First-principles data

At the HSEsol level, the (110) surface of CaYPt2 (Fm-3m) (9.7 Å film) (remark: doubtful: it includes the strain energy of another functional's geometry) shows a specific surface energy of 1.01 J/m2.